1. ZrNbSn$_2$Sb$_2$ in P4mm: PET-OMat-S (machine-learned potential) mean atomic volume 23 Å³/atom